Computed values

Task: estimate the DFT-r2SCAN result for Mg2Pd4Cu3 [C2/m].
Answer: plasma frequency 5.66 eV, rms band velocity at the Fermi level 7.77 ×10⁵ m/s, resistivity–mean free path product (ρλ) 12.8 ×10⁻¹⁶ Ω m², minimum unscreened plasma frequency 5.07 eV, maximum plasma energy ħω_p 6.42 eV and ρλ product along the best axis 10.6 ×10⁻¹⁶ Ω m²

Q: What does DFT-r2SCAN give for TaRhGe [Pnma]?
A: The plasma frequency is 1.49 eV, the rms band velocity at the Fermi level is 2.72 ×10⁵ m/s, the resistivity–mean free path product (ρλ) is 64.7 ×10⁻¹⁶ Ω m², the minimum unscreened plasma frequency is 1.33 eV, the maximum plasma energy ħω_p is 1.66 eV and the ρλ product along the best axis is 54.8 ×10⁻¹⁶ Ω m².

Task: estimate the DFT-r2SCAN result for La2Ni4SbAs3 [P-4m2].
Answer: plasma frequency 3.46 eV, rms band velocity at the Fermi level 4.47 ×10⁵ m/s, resistivity–mean free path product (ρλ) 19.6 ×10⁻¹⁶ Ω m², minimum unscreened plasma frequency 2.75 eV, maximum plasma energy ħω_p 3.77 eV and ρλ product along the best axis 16.1 ×10⁻¹⁶ Ω m²

Q: What does DFT-r2SCAN give for Zr₂Cu₂Zn [P4/mbm]?
A: The plasma frequency is 2.96 eV, the rms band velocity at the Fermi level is 2.65 ×10⁵ m/s, the resistivity–mean free path product (ρλ) is 15.9 ×10⁻¹⁶ Ω m², the minimum unscreened plasma frequency is 2.07 eV, the maximum plasma energy ħω_p is 4.20 eV and the ρλ product along the best axis is 8.08 ×10⁻¹⁶ Ω m².

Task: estimate the DFT-r2SCAN result for Zr8Cu3Zn [P4/mmm].
Answer: plasma frequency 3.41 eV, rms band velocity at the Fermi level 3.58 ×10⁵ m/s, resistivity–mean free path product (ρλ) 16.3 ×10⁻¹⁶ Ω m², minimum unscreened plasma frequency 2.70 eV, maximum plasma energy ħω_p 3.72 eV and ρλ product along the best axis 13.3 ×10⁻¹⁶ Ω m²

Task: estimate the DFT-r2SCAN result for TaMo₃ [P4/nmm].
Answer: plasma frequency 6.46 eV, rms band velocity at the Fermi level 8.36 ×10⁵ m/s, resistivity–mean free path product (ρλ) 10.4 ×10⁻¹⁶ Ω m², minimum unscreened plasma frequency 6.01 eV, maximum plasma energy ħω_p 6.67 eV and ρλ product along the best axis 9.82 ×10⁻¹⁶ Ω m²

Q: What does DFT-r2SCAN give for Zr2RhIr [Cmcm]?
A: The plasma frequency is 4.05 eV, the rms band velocity at the Fermi level is 5.50 ×10⁵ m/s, the resistivity–mean free path product (ρλ) is 17.3 ×10⁻¹⁶ Ω m², the minimum unscreened plasma frequency is 2.43 eV, the maximum plasma energy ħω_p is 5.36 eV and the ρλ product along the best axis is 10.1 ×10⁻¹⁶ Ω m².

Q: What does DFT-r2SCAN give for LaY₂Mg₃RhIr₂ [Amm2]?
A: The plasma frequency is 3.10 eV, the rms band velocity at the Fermi level is 3.86 ×10⁵ m/s, the resistivity–mean free path product (ρλ) is 21.7 ×10⁻¹⁶ Ω m², the minimum unscreened plasma frequency is 2.90 eV, the maximum plasma energy ħω_p is 3.39 eV and the ρλ product along the best axis is 18.7 ×10⁻¹⁶ Ω m².

Q: What does DFT-r2SCAN give for Sc4GaAsTe2 [P2/m]?
A: The plasma frequency is 2.16 eV, the rms band velocity at the Fermi level is 3.89 ×10⁵ m/s, the resistivity–mean free path product (ρλ) is 45.3 ×10⁻¹⁶ Ω m², the minimum unscreened plasma frequency is 1.91 eV, the maximum plasma energy ħω_p is 2.40 eV and the ρλ product along the best axis is 38.6 ×10⁻¹⁶ Ω m².

Task: estimate the DFT-r2SCAN result for ScZrRh [Cmcm].
Answer: plasma frequency 3.96 eV, rms band velocity at the Fermi level 4.10 ×10⁵ m/s, resistivity–mean free path product (ρλ) 14.0 ×10⁻¹⁶ Ω m², minimum unscreened plasma frequency 2.56 eV, maximum plasma energy ħω_p 5.01 eV and ρλ product along the best axis 9.03 ×10⁻¹⁶ Ω m²

Task: estimate the DFT-r2SCAN result for LiIrSn₄ [I4/mcm].
Answer: plasma frequency 2.69 eV, rms band velocity at the Fermi level 5.01 ×10⁵ m/s, resistivity–mean free path product (ρλ) 40.5 ×10⁻¹⁶ Ω m², minimum unscreened plasma frequency 1.91 eV, maximum plasma energy ħω_p 3.81 eV and ρλ product along the best axis 21.9 ×10⁻¹⁶ Ω m²

Q: What does DFT-r2SCAN give for La₆AlSi₂ [Immm]?
A: The plasma frequency is 1.55 eV, the rms band velocity at the Fermi level is 1.83 ×10⁵ m/s, the resistivity–mean free path product (ρλ) is 40.4 ×10⁻¹⁶ Ω m², the minimum unscreened plasma frequency is 1.27 eV, the maximum plasma energy ħω_p is 1.73 eV and the ρλ product along the best axis is 32.2 ×10⁻¹⁶ Ω m².

Task: estimate the DFT-r2SCAN result for V₄Mo₂Ga₃C₃ [C2/c].
Answer: plasma frequency 3.41 eV, rms band velocity at the Fermi level 3.23 ×10⁵ m/s, resistivity–mean free path product (ρλ) 14.9 ×10⁻¹⁶ Ω m², minimum unscreened plasma frequency 1.99 eV, maximum plasma energy ħω_p 3.95 eV and ρλ product along the best axis 11.5 ×10⁻¹⁶ Ω m²

Q: What does DFT-r2SCAN give for ScV₂Ga₄ [I4/mmm]?
A: The plasma frequency is 2.72 eV, the rms band velocity at the Fermi level is 3.16 ×10⁵ m/s, the resistivity–mean free path product (ρλ) is 22.9 ×10⁻¹⁶ Ω m², the minimum unscreened plasma frequency is 2.00 eV, the maximum plasma energy ħω_p is 3.02 eV and the ρλ product along the best axis is 18.1 ×10⁻¹⁶ Ω m².

Task: estimate the DFT-r2SCAN result for Li2AgSn [Fm-3m].
Answer: plasma frequency 7.20 eV, rms band velocity at the Fermi level 10.9 ×10⁵ m/s and resistivity–mean free path product (ρλ) 10.5 ×10⁻¹⁶ Ω m²

Q: What does DFT-r2SCAN give for Au10ZnIn6 [C2/m]?
A: The plasma frequency is 5.37 eV, the rms band velocity at the Fermi level is 8.71 ×10⁵ m/s, the resistivity–mean free path product (ρλ) is 15.9 ×10⁻¹⁶ Ω m², the minimum unscreened plasma frequency is 4.61 eV, the maximum plasma energy ħω_p is 6.23 eV and the ρλ product along the best axis is 12.3 ×10⁻¹⁶ Ω m².